r2SCAN+rVV10//rev-vdW-DF2 predicts that adsorbed CH3CN on Ir(111) (remark: the same calculation in rev-vdW-DF2 missed its lab check on binding energies) has a harmonic Gibbs free energy of adsorption at 10 Pa and 200 °C of -0.33 eV, a harmonic Gibbs free energy of adsorption at 10 Pa and 300 °C of -0.07 eV and a harmonic Gibbs free energy of adsorption at 10 Pa and 400 °C of 0.19 eV.
r2SCAN-D4//ωB97X-D3(BJ) predicts that the gas-phase dissociative ionization e⁻ + nBuNH2 → NH2CH2CH2⁺ (rearranged) + C2H5 + 2 e⁻ (parent molecule: butylamine) has a 0 K thermochemical limit for the reaction of 8.67 eV.
r2SCAN+rVV10//rev-vdW-DF2 gives the Al(CH3)Cl2* fragmentation step giving AlCl2* + CH3* on an Cu(111) slab (remark: the same calculation in rev-vdW-DF2 missed its lab check) a forward activation barrier from the adsorbed reactant of 0.70 eV and a transition-state energy referenced to the vapour-phase reactant of -0.89 eV.
r2SCAN-D4//ωB97X-D3(BJ) gives the gas-phase ion-pair formation e⁻ + ZnH(hmds) → ZnH⁻ + hmds⁺ (rearranged) + e⁻ (hmds: bis(trimethylsilyl)amido) (remark: not checked against measurements) a 0 K thermochemical limit for the reaction of 8.87 eV.
DFT-r2SCAN predicts that a Zn atom (bonded to 4 O; 3.62 Å from the defect) at interstitial H (charge -1; as H on metal; nearest metals Zn at 1.8 Å, In at 1.9 Å, Zn at 2.9 Å, Ga at 3.0 Å and Zn at 3.2 Å) in amorphous oxide with a metal composition of In:Ga:Zn = 1:1:2 (remark: not checked against measurements; a learned potential made the glass; usually not the lowest form at this charge; without the cell's charged background, about 0.2 eV higher per unit of positive charge; with the core hole its sign may differ) has a ΔEB(Zn 1s, initial state) with respect to the pristine-film Zn average of 0.10 eV and an initial-state chemical shift of the Zn 1s XPS binding energy from the same atom's defect-free value of 0.01 eV.
CCSD(T)//ωB97X-D3(BJ) gives gaseous SiF3(OSiH3) (name: trifluoro(siloxy)silane) (remark: not checked against measurements) a vertical ionisation energy (VIE) of 12.51 eV and an adiabatic ionisation energy of 11.33 eV.
scalar-relativistic r2SCAN gives an isolated pair of neutral Ca and Ge atoms (lowest electronic state found, the interaction energy over the bare nuclei's repulsion) (remark: not checked against measurements) a screening function φ(1.1 Å) of 0.00823, a screening function φ(1.2 Å) of 0.00588, a screening function φ(1.3 Å) of 0.00419, a screening function φ(1.4 Å) of 0.00298, a screening function φ(1.5 Å) of 0.00212 and a screening function φ(1.6 Å) of 0.00150.
rev-vdW-DF2 gives the ligand dissociation step Al(CH3CH(CH2)CH3)F_ads → AlF_ads + CH3CH(CH2)CH3_ads on the Al-terminated RuAl(100) slab a transition-state Al–C bond length for the bond being broken of 2.61 Å, an imaginary frequency of the transition state (magnitude, rigid slab) of 73 cm-1, a q_Bader(ads) at the TS of -1.26 e and a zero-point vibrational energy correction to the forward reaction barrier of -0.06 eV.